Calculated properties

PBE run on VMo₂NbO₈ (vanadium molybdenum niobium oxide) (Cmm2) finished: density of states within about 0.4 eV of the Fermi level = 0.449 states/eV per atom
PBEsol run on Hf₂Zr₃N₅ (hafnium zirconium nitride) (C2/m), carbon incorporated on the nitrogen sublattice (CN) (site 1 of 3), C doping level: 20% finished: density of states within about 0.4 eV of the Fermi level = 0.284 states/eV per atom
BLYP run on Hf3CN2 (P-3m1), neutral Hf vacancy (next to 6 N), 24-atom cell finished: density of states within about 0.4 eV of the Fermi level = 0.167 states/eV per atom
PBEsol run on TiRhCu₂Al₈ intermetallic (P422), neutral aluminum monovacancy (VAl), supercell of 24 atoms finished: density of states within about 0.4 eV of the Fermi level = 0.467 states/eV per atom
r2SCAN run on PdPt₅GeSi₅ (P4mm), neutral platinum monovacancy (VPt) (site 5 of 5), supercell of 48 atoms finished: density of states within about 0.4 eV of the Fermi level = 0.196 states/eV per atom
PBEsol run on MoCr₃B₄ (molybdenum chromium boride) (Amm2), tungsten incorporated on the chromium sublattice (WCr) (site 2 of 2), W doping level: 16.7% finished: density of states within about 0.4 eV of the Fermi level = 0.607 states/eV per atom
PBE run on MgRuN₂ (magnesium ruthenium nitride) (R3m), neutral magnesium monovacancy (VMg), supercell of 28 atoms finished: density of states within about 0.4 eV of the Fermi level = 0.555 states/eV per atom
PBE run on ZrHf₅C₅N (Cm) finished: density of states within about 0.4 eV of the Fermi level = 0.152 states/eV per atom, energy of mixing from ZrHf5N6 and ZrHf5C6 in the C2/m structure = -37.95 meV/atom
r2SCAN run on AuZnGa intermetallic (P31m), indium incorporated on the gold sublattice (InAu) (next to 6 Ga and 3 Zn), 1 out of 9 finished: density of states within about 0.4 eV of the Fermi level = 0.296 states/eV per atom
r²SCAN+rVV10 run on TaNbS₂Se₂ (P3m1), bromine incorporated on the selenium sublattice (BrSe) (site 1 of 4), Br doping level: 25% (remark: doubtful) finished: density of states within about 0.4 eV of the Fermi level = 0.531 states/eV per atom
PBE run on hcp zinc (0001) (P6₃/mmc), d_slab = 10.2 Å (remark: doubtful) finished: density of states within about 0.4 eV of the Fermi level = 0.200 states/eV per atom
optB88-vdW run on LiPtAl₂ intermetallic (Fm3̄m), neutral aluminum monovacancy (VAl), supercell of 32 atoms finished: density of states within about 0.4 eV of the Fermi level = 0.278 states/eV per atom
PBE+D3(BJ) run on TaWS₂Se₂ (P3m1), neutral tantalum monovacancy (VTa), supercell of 24 atoms finished: density of states within about 0.4 eV of the Fermi level = 0.261 states/eV per atom
PW91 run on BaSrTa₂O₆ (barium strontium tantalum oxide) (P4/mmm) finished: density of states within about 0.4 eV of the Fermi level = 0.243 states/eV per atom
r2SCAN run on LaRu₂Si₂ (lanthanum ruthenium silicide) (I4/mmm), antimony incorporated on the silicon sublattice (SbSi), 1 out of 10 finished: density of states within about 0.4 eV of the Fermi level = 0.438 states/eV per atom
WC run on ZrMo₂N₃ (zirconium molybdenum nitride) (Cmc2₁) finished: density of states within about 0.4 eV of the Fermi level = 0.316 states/eV per atom
PBE run on BaAl₂P₂ (barium aluminum phosphide) (P6₃/mmc) finished: density of states within about 0.4 eV of the Fermi level = 0.103 states/eV per atom
PBE run on Ga2NAs (P3m1), neutral Ga vacancy (4-fold site), 36-atom cell finished: density of states within about 0.4 eV of the Fermi level = 0.149 states/eV per atom
PBEsol run on TiNbB₂ (titanium niobium boride) (Amm2), zirconium incorporated on the titanium sublattice (ZrTi), 1 out of 7 (remark: doubtful: it relaxed to a cell whose proportions differ from the given one's by over 8%) finished: density of states within about 0.4 eV of the Fermi level = 0.420 states/eV per atom
r²SCAN+rVV10 run on PdCoO₂ delafossite, copper incorporated on the cobalt sublattice (CuCo), 1 out of 7 finished: density of states within about 0.4 eV of the Fermi level = 0.213 states/eV per atom, spin polarisation near the Fermi level = -25.06 %, net spin moment of the cell = 1.722 μB, largest spin moment on one atom = 0.882 μB
r2SCAN run on CaPd₂As₂ (calcium palladium arsenide) (P4/mmm) finished: density of states within about 0.4 eV of the Fermi level = 0.391 states/eV per atom
GFN1-xTB (tight binding) run on TiPtS₂Se₂ (P3̄m1) (remark: doubtful: it relaxed to a cell whose proportions differ from the given one's by over 8%) finished: density of states within about 0.4 eV of the Fermi level = 0.887 states/eV per atom
PBE run on Fe₃PtNi₈ intermetallic (Pmmm), cobalt incorporated on the nickel sublattice (CoNi) (site 1 of 5), Co doping level: 12.5% finished: density of states within about 0.4 eV of the Fermi level = 0.763 states/eV per atom, spin polarisation near the Fermi level = -53.16 %, net spin moment of the cell = 15.02 μB, largest spin moment on one atom = 2.951 μB
TPSS run on Zr4TiCN4 (Immm), O substituting for N (next to 2 Ti and 4 Zr), 12.5% O finished: density of states within about 0.4 eV of the Fermi level = 0.334 states/eV per atom
PBE run on TiNb₂MoSi₈ (titanium niobium molybdenum silicide) (C222), bismuth incorporated on the silicon sublattice (BiSi) (next to 1 Mo, 2 Nb, 9 Si and 2 Ti), Bi doping level: 12.5% finished: density of states within about 0.4 eV of the Fermi level = 0.382 states/eV per atom
LDA run on zinc-blende SnGe finished: density of states within about 0.4 eV of the Fermi level = 0.051 states/eV per atom, shear modulus (Hill average) = 37.01 GPa, Young's modulus (Hill average) = 90.90 GPa, elastic constant C11 = 91.67 GPa, elastic constant C12 = 37.71 GPa, elastic constant C44 = 45.74 GPa
LAK run on Ta₃TiSi₈ (tantalum titanium silicide) (C222) finished: density of states within about 0.4 eV of the Fermi level = 0.275 states/eV per atom
r2SCAN run on Hf2CN (P-3m1), Ti substituting for Hf, 1 in 18 finished: density of states within about 0.4 eV of the Fermi level = 0.276 states/eV per atom
PBEsol run on TaSiC₂ (P3m1), +4.5% biaxial strain in the (0001) plane, indexed on the ordered cell finished: density of states within about 0.4 eV of the Fermi level = 0.411 states/eV per atom
PBE run on Ta₃Mo₃N₄ (tantalum molybdenum nitride) (P4mm) finished: density of states within about 0.4 eV of the Fermi level = 0.334 states/eV per atom
rev-vdW-DF2 run on Zr₄Co₇Ge₆ (zirconium cobalt germanide) (Im3̄m) finished: density of states within about 0.4 eV of the Fermi level = 0.549 states/eV per atom
rSCAN run on PbSnTe2 (Pmma), In substituting for Pb, 25% In finished: density of states within about 0.4 eV of the Fermi level = 0.185 states/eV per atom